compound	system	theory	remark	¹¹⁵In quadrupolar coupling constant C_Q [MHz]	EFG asymmetry parameter η
low-density amorphous InGaZnO₄ (4.75 g/cm³)	In atom (bonded to 5 O; 3.62 Å from the defect) at interstitial H (charge -1; as a hydroxyl; nearest metals Zn at 2.4 Å, In at 2.7 Å, In at 2.8 Å, Zn at 2.9 Å and In at 2.9 Å)	r2SCAN	such values missed their lab check, which had only other elements; a learned potential made the glass; metals trap two of the electrons, and in HSE06 such forms are almost never as stable as charge +1; includes a lasting rearrangement of the glass	-141	0.68